1. second intermediate in the aqueous cleavage of the Zn-O bond of Zn(OH)(H2O)2-OZn(OH)(H2O)2 (a cluster model of an oxide of In, Ga, Zn or Sn, such as IGZO or ITO) by H2PO4⁻, 3 further explicit waters, etchant at 1 mol/L, a path on which the metal first binds the new group; at this point: with the bond whole and a new group other than water on the metal: B3LYP-D4/C-PCM distance between the central Zn and the leaving O 2.035 Å